Computed values

Q: What does DFT-LDA give for BiNiSe3 (space group C2/m) (at 4.5 GPa)?
A: The calculated band gap is 0.00 eV.

Task: estimate the PET-OMat-S (machine-learned potential) result for MoSb2 (space group Pnnm) (+1.6% biaxial strain in the (001) plane, other dimensions held).
Answer: E_strained − E_unstrained 6.107 meV atom⁻¹ and mean in-plane stress (negative in compression) 2.232 GPa

Task: estimate the DFT (PBE) result for Ag2Sn3 (space group P-3m1).
Answer: volume per atom 25.3 A^3/atom

Task: estimate the DFT (PBEsol) result for Mg2CuO3 (space group Immm).
Answer: crystal density 4.447 g cm⁻³, nearest-neighbor distance averaged over all atoms 1.907 angstrom, length of lattice vector a 2.911 angstrom, b-axis lattice constant 3.655 angstrom, unit-cell edge length c 11.24 angstrom and average Mg-site bond length (7 nearest neighbors) 2.269 angstrom

Q: What does DFT (PBEsol) give for Y3Ru (space group Pnma) (-2% biaxial strain in the (001) plane)?
A: The E_strained − E_unstrained is 7.304 meV atom⁻¹ and the mean in-plane stress (negative in compression) is -2.249 GPa.

Task: estimate the PET-OMat-S (machine-learned potential) result for CuFePt3Ni3 (space group P-4m2).
Answer: lowest optical phonon frequency at Γ (imaginary shown as negative) 87.09 cm^-1

Q: What does DFT (PBEsol) give for VOSe (space group Cmmm) (-3.6% uniaxial strain along [100])?
A: The volume per atom is 13.7 A^3/atom.

Task: estimate the DFT (PBE) result for W7Co (space group Im-3m).
Answer: crystal density 17.91 g cm⁻³, nearest-neighbor distance averaged over all atoms 2.726 angstrom, length of lattice vector a 6.296 angstrom and average W-site bond length (8 nearest neighbors) 2.726 angstrom

Task: estimate the DFT (PBEsol) result for YSc2InN4 (space group I4/mmm) (+4.5% shear strain between [110] and [001]).
Answer: direction-averaged hole mass mh (harmonic mean) 0.393 m0, E_strained − E_unstrained 9.899 meV atom⁻¹ and shearing stress 5.681 GPa

Task: estimate the MACE-MPA-0+D3(BJ) (machine-learned potential) result for GaAl6Sb7 (space group R3m) (remark: without LO-TO splitting).
Answer: maximum zone-center phonon frequency (no LO-TO splitting) 299 cm^-1

Task: estimate the DFT-LDA result for SrZrO3 (space group Pm-3m) (on the lattice of SrTiO3).
Answer: calculated band gap 3.30 eV

Q: What does DFT (PBE) give for BaIn2HfO6 (space group P4/mmm)?
A: The calculated band gap is 1.06 eV.